Simulation summary

Calculations on a freestanding (001)-oriented antipolar Pbca HfO2 thin film with a thickness of 6 cation layers (indexed on a 10.0 × 5.2 × 5.0 Å cell, bare, doped with 1 Al for Hf and 1 interstitial H per 52 Å² cell, dopants in the middle layers) with r2SCAN on r2SCAN+rVV10 geometries (remark: not checked against measurements) yield a solution energy (taking up corundum and H2O and giving off monoclinic HfO2) of 1.072 eV per Al and a magnitude of the change on doping in the vacuum-level step of 0.88 eV.